Simulation summary

bare Ir(111), surface Ir atom (bonded to 9 Ir, and to Si of the adsorbate; 0.1 Å above the adsorbate-free surface's top heavy atom) beside reacted SiMe3Cl (split into C3H9Si (on Ir) and Cl (on Ir)), coverage 0.98 per nm² | r2SCAN+rVV10 (remark: other products may be lower) | shortest Ir–Ir bond length: 2.69 Å | longest Ir–Ir bond length: 2.76 Å | bond length between surface Ir and adsorbate Si: 2.42 Å